Task: estimate the DFT-PBEsol result for Sn substituting for Ge in GeSi4 [I41/amd] (1 in 10).
Answer: substitution energy 0.5 eV

Task: estimate the DFT-r2SCAN result for As substituting for Se in Sn3Ge4SeTe6 [R3m] (1 in 4).
Answer: substitution energy 0.9 eV

Task: estimate the DFT-PBEsol result for Ge replacing Al (Ge$_{Al}$) in cubic Zn$_7$Al [Fm-3m] (1 in 4).
Answer: substitution energy 0.4 eV

Q: What does HSE06+D3(BJ) give for Te replacing S (Te$_{S}$) (next to 3 Ga) in trigonal Ga$_7$AlSe$_6$S$_2$ [P3m1] (1 in 6)?
A: The substitution energy is 0.9 eV.

Task: estimate the N12 result for O replacing N (O$_{N}$) (site 1 of 6) in trigonal YSc$_3$In$_2$N$_6$ [P3m1] (1 in 24) (remark: doubtful: it includes the strain energy of another functional's geometry).
Answer: substitution energy -3.3 eV

Task: estimate the DFT-r2SCAN result for Pt substituting for Ni (8-fold site) in Ti3Ni4 [R-3] (1 in 16).
Answer: substitution energy -0.8 eV

Task: estimate the PET-OMAD-S (machine-learned potential) result for As replacing Te (As$_{Te}$) (next to 2 Hg and 2 Zn) in orthorhombic HgZn$_3$Te$_4$ [Pmm2] (1 in 16).
Answer: substitution energy 0.8 eV

Task: estimate the rev-vdW-DF2 result for B replacing Be (B$_{Be}$) in monoclinic Be$_2$Ge$_2$P$_3$As [C2] (1 in 8) (remark: doubtful: it includes the strain energy of another functional's geometry).
Answer: substitution energy 1.4 eV

Task: estimate the mBEEF result for Cd substituting for Au in PdAuSn [I4mm] (1 in 9) (remark: doubtful: it includes the strain energy of another functional's geometry).
Answer: substitution energy 0.2 eV

Task: estimate the r²SCAN+D3(BJ) result for N replacing C (N$_{C}$) in orthorhombic Si$_4$CGe$_3$ [Pmm2] (1 in 4) (remark: doubtful: it includes the strain energy of another functional's geometry).
Answer: substitution energy -1.3 eV

Task: estimate the DFT-HSE06 result for Cd replacing Ir (Cd$_{Ir}$) (site 1 of 2) in tetragonal FeIr$_3$ [P4/mmm] (1 in 24).
Answer: substitution energy 0.8 eV

Q: What does r²SCAN+rVV10 give for Ga replacing Fe (Ga$_{Fe}$) in tetragonal FeIrO$_4$ [I4$_1$md] (1 in 4) (remark: doubtful: the cells may be in different spin or electronic states, so their differences needn't come from the stated change)?
A: The substitution energy is -1.1 eV.